First-principles data

diamond (C), S–H complex (S_C–H_i), charge 0, spin 1/2, about Cs symmetry, nucleus: C with 4 C at 1.52 to 1.57 Å, 2.48 Å from the atom with the most spin, mean of 2 alike by PBEsol on HSE06 geometries => ¹³C Fermi contact term a 62.0 MHz, axial component b of the carbon-13 hyperfine tensor (A∥ = a + 2b) 0.85 MHz, N↑ − N↓ in the atom's Voronoi cell 0.026 electrons
4H-SiC in P63mc, Ca on Si's site, 4H polytype, charge 0, spin 1, on the quasi-cubic site of Si, about Cs symmetry, nucleus: C with 4 Si at 1.87 to 1.90 Å, 2.78 Å from the atom with the most spin, mean of 2 alike by hybrid DFT (HSE06) => ¹³C Fermi contact term a 9.21 MHz, axial component b of the carbon-13 hyperfine tensor (A∥ = a + 2b) 2.88 MHz, N↑ − N↓ in the atom's Voronoi cell 0.051 electrons, PAW-sphere s spin population of the atom 0.004 electrons, p-orbital spin population in the atom's PAW sphere 0.029 electrons